crystal; symmetry; system; measured; theory; remark; result
protonolysis reaction SiH(CH3)3(g) + HI(g) → SiHI(CH3)2(g) + CH4(g); -; -; -; ωB97X-D3(BJ); -; "ΔS_rxn at 298 K and 1 bar 3.3 J/(mol K); zero-point energy correction to the reaction enthalpy 10.0 kJ/mol"
amorphous SiO2 of low density; -; reaction Si-O + H2O → Si-OH + H-O of one molecule with one Si-O bond, mean over 3 typical bonds; -; r2SCAN+rVV10; "this method missed its lab check on reaction energies; the glass is a bond-switching model"; ΔE_rxn (vs. free molecule + empty glass, negative = favourable) 0.34 eV
wurtzite AlN with Ca on 16.7% of the cation sites and Si on 16.7% of the cation sites; -; (0001) film at -1% biaxial strain, one quasi-random Al32Ca8Si8N48 cell, single domain; -; r2SCAN; not checked against measurements; "elastic stiffness constant C11 326 GPa; elastic stiffness constant C12 137 GPa; elastic stiffness constant C13 98 GPa; elastic stiffness constant C33 301 GPa; elastic stiffness constant C44 89 GPa"
12.5 cat.% La + 6.25 cat.% Si co-doped tetragonal Hf0.5Zr0.5O2 (P42/nmc) with compensating O vacancies on 3.12% of O sites; -; zero stress, one Hf13Zr13La4Si2O62 special quasirandom structure (SQS); -; r2SCAN+rVV10; the tetragonal cell is distorted, and is tetragonal only on average; "mean La charge state from Bader partitioning, positive for electron loss 2.15 e; mean Hf charge state from Bader partitioning, positive for electron loss 2.73 e; mean Zr charge state from Bader partitioning, positive for electron loss 2.68 e; mean Si charge state from Bader partitioning, positive for electron loss 3.31 e; mean O charge state from Bader partitioning, positive for electron loss -1.38 e"
clean Ru(0001); -; "reaction Hf(MeCp)2Me(OMe) → C14H19HfO* + H* (by C-H scission; Hf(MeCp)2Me(OMe) = methoxo(methyl)bis(methylcyclopentadienyl)hafnium) at a full inhibitor layer of bis(dimethylamino)dimethylsilane (bound by SiMe2(NMe2)2 → SiC6H17N2* + ½ H2; 1.9 per nm²), A = 1.57 nm², P = 10 Pa"; -; transition-state theory on rev-vdW-DF2//r2SCAN+rVV10; "not checked against measurements; assumes that the H is carried off; the inhibitors move aside, over an unknown barrier; with estimated vibrations"; "log10 of the net turnover frequency in s⁻¹ at 150 °C, neglecting competing reactions -15.6; log10 of the net turnover frequency in s⁻¹ at 250 °C, neglecting competing reactions -13.5; log10 of the net turnover frequency in s⁻¹ at 350 °C, neglecting competing reactions -12.0"
Ir; Fm-3m; interstitial B, most stable site, B next to 6 Ir, B taken from B2H6 with release of H2; -; PBEsol on rescaled r2SCAN geometries; the same calculation in r2SCAN missed its lab check on heats of solution; "solution energy without ZPE correction 1.11 eV; heat of solution with the ZPE correction calculated in r2SCAN 0.81 eV"
MoOCl3 adsorbed on Si-terminated tetragonal MoSi2(112); -; -; -; RPBE//rev-vdW-DF2; "the same calculation in rev-vdW-DF2 missed its lab check on binding energies; some starts fell apart, so it may be short-lived"; "Gibbs adsorption energy within the harmonic approximation at 200 °C and 10 Pa 0.11 eV; Gibbs adsorption energy within the harmonic approximation at 300 °C and 10 Pa 0.42 eV; Gibbs adsorption energy within the harmonic approximation at 400 °C and 10 Pa 0.73 eV"
monoclinic HfO2; P21/c; Cu on Hf's site, charge +1, spin 1, about C1 symmetry, nucleus: O with 1 Cu at 1.80 Å and 2 Hf at 2.08 to 2.20 Å, 2.62 Å from the atom with the most spin; -; r2SCAN on HSE06 geometries; "a lower, rearranged state exists; the ground state is unsure; in a test radical the isotropic part was over 25% off the all-electron value"; "isotropic ¹⁷O hyperfine constant A_iso -3.10 MHz; b(¹⁷O) in A∥ = a + 2b -4.88 MHz"
wurtzite GaN with 8.33% Gd on the cation sublattice; -; (0001) film, +3% biaxial strain, one Ga44Gd4N48 SQS; -; LDA; not checked against measurements; √(C33^D/ρ) 7.08 km s⁻¹
cobalt monosilicide; P213; (110) face, outer planes as cut: Co/CoSi/Si/Si at depths of 0.0/0.7/1.2/1.6 Å; CoSi (P213): work function 4.87 eV (polycrystal); RPBE//rev-vdW-DF2; not checked against measurements; workfunction 4.3 eV
gas-phase reaction SiH3(NMe2) → SiH(NMe2) + H2; -; -; -; transition-state theory on CCSD(T)//PBE0-D3(BJ); not checked against measurements; "log10 of the high-pressure-limit rate constant in s⁻¹ at 200 °C -15.0; log10 of the high-pressure-limit rate constant in s⁻¹ at 300 °C -10.0; log10 of the high-pressure-limit rate constant in s⁻¹ at 400 °C -6.5"
amorphous InGaZnO4; -; "O atom (bonded to 1 In, 1 Ga and 1 Zn; 3.06 Å from the defect) at interstitial H (charge +1; as a hydroxyl; nearest metals Zn at 2.3 Å, Zn at 2.3 Å, Zn at 2.6 Å, Zn at 2.6 Å and In at 2.8 Å)"; -; r2SCAN; "such values missed their lab check; a learned potential made the glass"; "¹⁷O quadrupolar coupling constant C_Q 3.79 MHz; quadrupole asymmetry parameter η 0.63"
ruthenium monoaluminide; Pm-3m; freestanding (111) thin film (t = 1.12 nm), ordered array of 6.5 hydrogen adatoms per nm² on the upper face of 13 atomic layers ending in aluminum on both sides; -; PBEsol on rescaled r2SCAN geometries; not checked against measurements; energy of adsorption per hydrogen atom from 1/2 H2, negative when bound, neglecting zero-point vibrations -1.00 eV
an isolated pair of neutral Zn and Pt atoms; -; lowest electronic state found, classical scattering by the repulsive part of the potential, by centre-of-mass energy; -; scalar-relativistic r2SCAN; not checked against measurements; "transport cross-section σtr at E = 100 eV 4.51 Å²; transport cross-section σtr at E = 300 eV 2.92 Å²; transport cross-section σtr at E = 1000 eV 1.66 Å²; transport cross-section σtr at E = 3000 eV 0.938 Å²"
monoclinic (P21/c) ZrO2 with Si on 6.25% of the cation sites and Ti on 6.25% of the cation sites; -; stress-free, one quasi-random Zr28Si2Ti2O64 cell; -; LDA; "not checked against measurements; the monoclinic phase is strongly distorted"; ⟨ε∞⟩ 5.28
alpha-trisilicon tetranitride; P31c; Er-on-Si substitution, at the 6c position, 4 × N at ⟨d⟩ = 1.74 Å, Δμ = 0 for every species exchanged, relative to its elemental phase; -; HSE06; "the guest's 4f shell is frozen; not checked against measurements"; "defect formation energy with EF halfway between the VBM and CBM 1.41 eV; favored charge state for the Fermi level at the gap center -1 e; defect formation energy at the valence band maximum (q = +1) 1.33 eV; defect formation energy at the valence band maximum (q = -1) 4.47 eV"
rutile TiO2 with 1 Al for Ti and 1 F for O in 8 formula units; -; lowest arrangement found, (110) film clamped to the lattice of MoO2, space group P1, the ideal rutile cell's axes a ≤ b, single domain at 0 K and fixed strain; -; r2SCAN+rVV10 with PBEsol's Born charges and ε∞; "this method missed its lab check; the cell is polar, so this may be a frozen ferroelectric's response; r2SCAN+rVV10 missed a lab check of how strain shifts anatase's soft mode; undoped rutile TiO2 comes out much too soft"; "P_ind normal to the film (E = 1 MV/cm, softer sense) 4.28 μC cm⁻²; stored energy density at an out-of-plane field of 1 MV/cm in the softer direction 2.17 J/cm³"
In-Ga-Zn oxide (amorphous, 1:3:2 metal atomic ratio); -; "Zn atom (bonded to 4 O; 3.43 Å from the defect) at an O vacancy holding two H (charge +2; as one H on metal and a hydroxyl; the missing O was bonded to 2 In, 1 Ga and 1 Zn; nearest metals Ga at 1.7 Å, In at 2.2 Å, Zn at 2.6 Å, In at 2.7 Å and Ga at 3.7 Å)"; -; r2SCAN; "not checked against measurements; a learned potential made the glass; without the cell's charged background, about 0.2 eV higher per unit of positive charge; with the core hole its sign may differ"; "initial-state Zn 1s core-level binding energy shift relative to the Zn average in the defect-free film 0.18 eV; Zn 1s binding energy shift without final-state effects, relative to the same atom in the absence of the defect 0.15 eV"
gas-phase reaction H2O + Si(NH2)(OSiH3)3 → NH3 + Si(OH)(OSiH3)3; -; "second reactant: a molecular model of an amino group on oxide; surface modeled: silicon oxynitride"; -; transition-state theory with Eckart tunneling on CCSD(T)//ωB97X-D3(BJ); not checked against measurements; "log10 of the high-pressure-limit rate constant (cm³ molecule⁻¹ s⁻¹) at 100 °C -29.2; log10 of the high-pressure-limit rate constant (cm³ molecule⁻¹ s⁻¹) at 200 °C -26.2; log10 of the high-pressure-limit rate constant (cm³ molecule⁻¹ s⁻¹) at 300 °C -24.2; log10 of the high-pressure-limit rate constant (cm³ molecule⁻¹ s⁻¹) at 400 °C -22.8"
spinel nickel cobalt sulphide; -; geometry optimized at the r²SCAN level; -; LAK; -; mean Fermi velocity vF 3.43 ×10⁵ m/s
clean Co(0001); -; "surface Co atom (bonded to 9 Co, and to Cl of the adsorbate; 0.1 Å above the adsorbate-free surface's top heavy atom; one of 5 alike) beside reacted SiCl4 (split into Cl2Si (on Co) and 2 × Cl (on Co)), 1.19 nm⁻² coverage"; -; PBEsol ΔSCF on r2SCAN+rVV10 geometries; "its lab check passed, but had no case like this; other products may be lower; about the mean of a spin-split line"; Co 2p3/2 binding energy shift relative to the substrate peak -0.21 eV
amorphous In-Ga-Zn oxide (In:Ga:Zn = 5:1:6); -; "O atom (bonded to 4 In; 2.53 Å from the defect) at interstitial H (charge -1; as H on metal; nearest metals In at 1.9 Å, In at 2.0 Å, In at 2.2 Å, Zn at 2.9 Å and In at 3.5 Å)"; -; HSE06 on r2SCAN geometries; "such values missed their lab check; a learned potential made the glass; usually not the lowest form at this charge; includes a lasting rearrangement of the glass"; ¹⁷O quadrupolar coupling constant C_Q 3.57 MHz
180° DW on (11-20) in wurtzite-type CuI; -; a-plane (armchair) inversion domain boundary, +3% basal-plane biaxial strain; -; r2SCAN+rVV10; -; "Cu mean bond length (domain interior) 2.623 angstrom; ⟨d(Cu)⟩ at the DW 2.643 angstrom; mean bond length about Cu atoms at the energy maximum along the wall-migration path 2.624 angstrom"
amorphous Al2O3 surface with an OH density of 7.2 nm⁻²; -; "reaction Mo(cht)(CO)3 → Mo(cht)(CO)2* + CO (Mo(cht)(CO)3 = tricarbonyl(cycloheptatriene)molybdenum) at a full inhibitor layer of ethanol (bound by EtOH + OH* → C2H5O* + H2O; 5.4 per nm²), less one molecule per cell,, A = 1.11 nm², P = 10 Pa"; -; transition-state theory on optB88-vdW//r2SCAN+rVV10; "not checked against measurements; from a constrained structure, not a true saddle; one patch of a glass that a learned potential made; the slab has a lower form; with estimated vibrations"; decadic logarithm of the rate coefficient in s⁻¹ for reaction out of the adsorbed state at 250 °C -19.9